β-phase Si3N4(0001) with surface group densities of 6.0 nm⁻² (NH2) and 6.0 nm⁻² (NH), reaction N-H* + Sb(NMe2)3 → N-Sb(NMe2)2* + HNMe2 (first ligand exchange), cell cross-section 1.50 nm² parallel to the surface
functional: transition-state theory on ωB97M-V//r2SCAN+rVV10
remark: r2SCAN+rVV10 missed its lab check on barriers
common logarithm of the rate constant in s⁻¹ for the adsorbed reactant to cross the barrier at 100 °C: -1.3
common logarithm of the rate constant in s⁻¹ for the adsorbed reactant to cross the barrier at 200 °C: 1.6
common logarithm of the rate constant in s⁻¹ for the adsorbed reactant to cross the barrier at 300 °C: 3.4
common logarithm of the rate constant in s⁻¹ for the adsorbed reactant to cross the barrier at 400 °C: 4.7

otherwise adsorbate-free Si(001)-2×1 at +1.5% in-plane strain, reaction SiH2Cl* → SiH2* + Cl* (decomposition of an adsorbed fragment; the group's Cl moves to a surface Si atom that is three or more bonds from its site, and its Si atom bonds to a surface Si atom that is two bonds from its site) at the two atoms of one dimer (Si-SiH2Cl and Si-Cl), cell cross-section 2.44 nm² parallel to the surface
functional: transition-state theory on r2SCAN+rVV10
remark: this method missed its lab check on barriers; a state with two lone dangling bonds may have a lower, spin-polarized form; the reference surface relaxed to a lower form
log₁₀ of the first-order rate constant for barrier crossing at 400 °C, in s⁻¹: 7.1
log₁₀ of the first-order rate constant for barrier crossing at 600 °C, in s⁻¹: 8.2
log₁₀ of the first-order rate constant for barrier crossing at 800 °C, in s⁻¹: 8.9
log₁₀ of the first-order rate constant for barrier crossing at 1000 °C, in s⁻¹: 9.4

α-cristobalite SiO2(101) surface with 4.9 single silanol groups/nm², reaction O-Mg(C5H5)* + H2O2 → O-Mg(OOH)* + CpH (co-reactant's ligand exchange; following O-H* + MgCp2 → O-Mg(C5H5)* + CpH; the grafted Mg is bonded to one O and one OH of the surface), calculated in a cell of 1.63 square nanometers
functional: transition-state theory on HSE06-D3(BJ)//r2SCAN+rVV10 with a ωB97M-V cluster correction
remark: r2SCAN+rVV10 missed its lab check on barriers; a lower path may exist; the products lie above the transition state
lg(k/s⁻¹) for passage over the barrier from the adsorbed state at 400 °C: 9.3

(001) SnF4 surface, ligand transfer F* + AlCl(CH3)2 → Cl* + AlF(CH3)2, which hands Cl to a top Sn atom (originally bonded to 6 F), simulation cell with a 1.65 nm² cross-section parallel to the surface
functional: transition-state theory on RPBE//r2SCAN+rVV10
remark: r2SCAN+rVV10 missed its lab check on barriers; a higher saddle may lie on the way
lg(k/s⁻¹) at 150 °C, reactant already adsorbed: 5.3
lg(k/s⁻¹) at 250 °C, reactant already adsorbed: 6.7
lg(k/s⁻¹) at 350 °C, reactant already adsorbed: 7.6

clean hexagonal La2O3(0001), etch step *OH + *OH → *O + H2O(g) (H2O forming from OH and a neighbouring OH; once the site has reacted with 2 HCl), computational cell spanning 1.20 nm² in the surface plane
functional: transition-state theory on r2SCAN+rVV10
remark: not checked against measurements; other bonds change too; the initial surface may have a lower form; the products lie above the transition state
base-10 logarithm of the rate constant k (s⁻¹) for crossing the activation barrier at 25 °C: -2.1
base-10 logarithm of the rate constant k (s⁻¹) for crossing the activation barrier at 250 °C: 4.3
base-10 logarithm of the rate constant k (s⁻¹) for crossing the activation barrier at 600 °C: 7.6

Si0.5Ge0.5(100)(2×1) with two H per dimer (one on each atom), etch step (*Si)Ge(OH)3 + H2O(g) + H2O(g) → *SiH + Ge(OH)4(g) + H2O(g) (H2O breaking the last Ge-Si back bond, with a second H2O as the proton's relay; once the site has reacted with 2 H2O), initial d(Ge-O) = 1.78, 1.79, 1.80 Å and d(Ge-Si) = 2.40 Å at the reacting Ge, 2.40 Å bond broken, cell area 1.22 nm²
functional: transition-state theory on r2SCAN+rVV10
remark: this method missed its lab check on barriers; one random arrangement of the alloy; the relay never takes the proton
log10 of the rate constant in s⁻¹ for passage from the adsorbed state through the TS at 25 °C: -20.9
log10 of the rate constant in s⁻¹ for passage from the adsorbed state through the TS at 250 °C: -6.7
log10 of the rate constant in s⁻¹ for passage from the adsorbed state through the TS at 600 °C: 0.8

hydroxylated α-Al2O3(0001) surface bearing 15.3 bridging OH per nm², reaction O-H* + GeF4 → O-GeF3* + HF (first ligand exchange), calculated in a cell of 1.37 square nanometers
functional: transition-state theory on rev-vdW-DF2//r2SCAN+rVV10
remark: r2SCAN+rVV10 missed its lab check on barriers; the products lie above the transition state
log10(k/s⁻¹) for barrier crossing from an intermediate at 100 °C: 6.7
log10(k/s⁻¹) for barrier crossing from an intermediate at 200 °C: 8.1
log10(k/s⁻¹) for barrier crossing from an intermediate at 300 °C: 8.9
log10(k/s⁻¹) for barrier crossing from an intermediate at 400 °C: 9.6

hydroxylated monoclinic ZrO2(-111), with 4.5 bridging OH per nm², reaction O-H* + Zr(OMe)4 → O-Zr(OMe)3* + MeOH (first ligand exchange), 1.33 nm² cell
functional: transition-state theory on RPBE//r2SCAN+rVV10
remark: r2SCAN+rVV10 missed its lab check on barriers
lg(k/s⁻¹) for passage over the barrier from the adsorbed state at 100 °C: 7.7
lg(k/s⁻¹) for passage over the barrier from the adsorbed state at 200 °C: 8.6
lg(k/s⁻¹) for passage over the barrier from the adsorbed state at 300 °C: 9.1
lg(k/s⁻¹) for passage over the barrier from the adsorbed state at 400 °C: 9.5